Calculated properties

LAK on r2SCAN geometries gives an H atom (of a hydroxyl; nearest O at 0.986 and 1.85 Å; its O has Zn at 2.12 Å (which has 4 O), In at 2.17 Å (5 O), In at 2.21 Å (6 O)) at interstitial H (charge +1; as a hydroxyl; nearest metals In at 2.5 Å, Zn at 2.6 Å, In at 2.6 Å, Zn at 2.7 Å and Ga at 2.9 Å) in amorphous InGaZnO4 of low density (5.53 g/cm³) (remark: such values missed their lab check, which had only other elements; a learned potential made the glass; includes a lasting rearrangement of the glass) a C_Q(²H) of 0.228 MHz and a quadrupolar asymmetry of 0.04.